Calculated properties

We ran r2SCAN+rVV10 on an Ag$_2$SiO$_3$(001) (P2$_1$2$_1$2$_1$)/Si(110) (Fd$\bar{3}$m) junction and found that its ideal work of separation (W$_{sep}$) is 2.79 J/m², its minimum atom–atom distance between film and substrate is 1.66 Å and its interface dipole barrier is -0.936 eV.
We ran r2SCAN+rVV10 on P42/mnm RuO2(100) on P63/mmc CuScO2(10-10) (remark: this method failed a lab check: work of separation) and found that its ideal work of separation (W$_{sep}$) is 1.83 J/m².
We ran r2SCAN+rVV10 with HSE06 band edges on KCl(100) (Fm$\bar{3}$m) grown on MoTe$_2$(0001) (P6$_3$/mmc) and found that its E$_v$(film) - E$_v$(substrate) is -2.25 eV and its E$_c$(film) - E$_c$(substrate) is 3.13 eV.
When a W(111) (Im$\bar{3}$m)/TiRu(111) (Pm$\bar{3}$m) junction, fit 3 is calculated with r2SCAN+rVV10, the ideal work of separation (W$_{sep}$) is 7.31 J/m², the minimum atom–atom distance between film and substrate is 2.67 Å and the contact potential difference Φ(film) − Φ(substrate) is 0.0719 eV.